Simulation summary

the gas-phase dissociation Ta(NtBu)(NH2)2⁻ → Ta(NH2)2 + NtBu⁻ was studied in ωB97M-V//ωB97X-D3(BJ) (remark: not checked against measurements), where its ΔE of dissociation at 0 K equals 6.13 eV. Within ωB97M-V//ωB97X-D3(BJ), the gas-phase dissociation Ru(C6H6)(cod)⁺ → Ru(C6H6)⁺ + cod (cod: 1,5-cyclooctadiene) (remark: not checked against measurements) is found to have a ΔE of dissociation at 0 K of 3.57 eV. the gas-phase dissociation TeCl(NEtMe)⁻ → TeCl⁻ + NEtMe was studied in ωB97M-V//ωB97X-D3(BJ) (remark: not checked against measurements), where its ΔE of dissociation at 0 K equals 1.10 eV. Within ωB97M-V//ωB97X-D3(BJ), the gas-phase dissociation SiF3(NHMe)⁺ → SiF3 + NHMe⁺ (rearranged) (remark: not checked against measurements) is found to have a ΔE of dissociation at 0 K of 1.18 eV. Within ωB97M-V//ωB97X-D3(BJ), the gas-phase dissociation ZrCp(NH2)⁻ → ZrCp⁻ + NH2 (remark: not checked against measurements; a ground state's spin is unsure; spin-contaminated) is found to have a ΔE of dissociation at 0 K of 4.17 eV. Within ωB97M-V//ωB97X-D3(BJ), the gas-phase dissociation AsHCl2⁺ → AsCl2⁺ + H (remark: not checked against measurements) is found to have a ΔE of dissociation at 0 K of 1.32 eV. Within ωB97M-V//ωB97X-D3(BJ), the gas-phase dissociation Ge(OH)(dmamp)⁻ (rearranged) → Ge(dmamp)⁻ (rearranged) + OH (dmamp: 1-dimethylamino-2-methyl-2-propoxo) (remark: not checked against measurements; the ion is at best metastable; a dipole-bound anion wouldn't show in this basis) is found to have a ΔE of dissociation at 0 K of 3.99 eV. the gas-phase release of a singly charged chlorine cation from GaFCl2⁺ to form GaFCl was studied in ωB97M-V//ωB97X-D3(BJ) (remark: not checked against measurements), where its ΔE of dissociation at 0 K equals 5.38 eV.